First-principles data

Compound, Space group, Functional, Result
rhombohedral Ti3InMg2S8, R-3m, HSE06, computed band gap Eg 1.57 eV
orthorhombic CrGaSe3, Cmc2_1, r²SCAN+rVV10 shifted to the HSE06 gap, long-wavelength index of refraction 2.97; high-frequency dielectric constant ε∞ 8.83; refractive index at 589 nm 3.64; birefringence in the long-wavelength limit 0.235; Δn(589 nm) 0.045; direct absorption edge (α = 1 μm⁻¹) 1.83 eV
rhombohedral HfK6F12, R-3, r²SCAN, cell volume per atom 19.2 Å^3/atom
rhombohedral Ru3CoY2, R-3m, r²SCAN, ΔHf -0.26 eV/atom
AgS2, C2/m, r²SCAN+rVV10, in-plane electron mass 0.41 m₀; density of states effective mass for electrons 0.61 m₀; effective density of states in the conduction band at 300 K 1.2e+19 cm⁻³; splitting between the lowest and second-lowest conduction bands 1.70 eV; mh* 1.3 m₀; in-plane hole mass 1.8 m₀
Rb3Sm(BO3)2, P-3m1, r²SCAN, cell volume per atom 16.6 Å^3/atom
tetragonal Al4Ta2Y, I4/mmm, r²SCAN, density of states at the Fermi level with spin-orbit coupling 0.39 per eV per atom; cohesive energy per atom with spin-orbit coupling (SOC) 5.21 eV/atom
triclinic C9H22ClNO6, P-1, HSE06, computed band gap Eg 7.43 eV
BaCuSn2, Cmcm, r²SCAN, "occupation n_5p per Ba atom 6.0; barium 5p band centre (filled states only, Fermi level at zero) -13.55 eV; occupation n_3d per Cu atom 9.8; copper 3d band centre (filled states only, Fermi level at zero) -3.06 eV; occupation n_5s per Sn atom 1.6; tin 5s band centre (filled states only, Fermi level at zero) -7.17 eV"
tetragonal Pt14MoNb, P4/mmm, r²SCAN, absorption cross section per unit volume of a small sphere in water from 400 to 700 nm 9.3 μm²/μm³; absorption cross section per unit volume of a small sphere in water from 700 to 1350 nm 2.2 μm²/μm³
Zr6CuSn2, P-62m, r²SCAN, ΔHf -0.41 eV/atom
cubic PuBiCs2O6, Fm-3m, r²SCAN, energy above hull (E_hull) 35 meV atom⁻¹; cohesive energy Ec 4.41 eV/atom; density 7.86 g/cc; heat of formation with spin-orbit effects included -2.024 eV/atom
anti-Ruddlesden–Popper Ba4As2O, -, r²SCAN+rVV10 shifted to the HSE06 gap, long-wavelength index of refraction 2.75; high-frequency dielectric constant ε∞ 7.57; refractive index at 589 nm 3.18; birefringence in the long-wavelength limit 0.087; Δn(589 nm) 0.140; direct absorption edge (α = 1 μm⁻¹) 1.26 eV
Ba4LuSbO8, Cmmm, r²SCAN shifted to the HSE06 gap, direct absorption edge (α = 1 μm⁻¹) 5.12 eV; computed absorption edge offset above Eg 0.51 eV; direct absorption edge (α = 10 μm⁻¹) 6.03 eV; direct contribution to the absorption coefficient at 589 nm 0.00 per μm; η_max of an ideal 0.5 μm thick solar cell (direct transitions only) 0.0 %
cubic ordered YSe0.25S0.75, Pm-3m, r²SCAN, real part ε1 of the complex permittivity for 633 nm light -7.1; imaginary permittivity ε″ at 633 nm 1.7
monoclinic Tc2NiAgO8, C2/m, r²SCAN+U, "occupation n_4d per Ag atom 9.8; silver 4d band centre (filled states only, Fermi level at zero) -3.25 eV; occupation n_3d per Ni atom 8.2; nickel 3d band centre (filled states only, Fermi level at zero) -4.56 eV; occupation n_4d per Tc atom 4.3; technetium 4d band centre (filled states only, Fermi level at zero) -7.18 eV"